## Tl$_3$Ce$_3$NpSe$_8$ in R-3m, #166
r²SCAN+rVV10 results
ΔE to next VB (same spin): 0.00 eV
magnitude of the VBM offset between spin channels: 0.69 eV